Compound	Symmetry	System	Functional	Remark	Maximum stable charge state [e]
ordered In$_{0.5}$Al$_{0.5}$P	P-4m2	silicon interstitial	HSE06	a lower state may be missing; the guest may have taken a host atom's site; a charge may not be stable; this method missed its lab check	4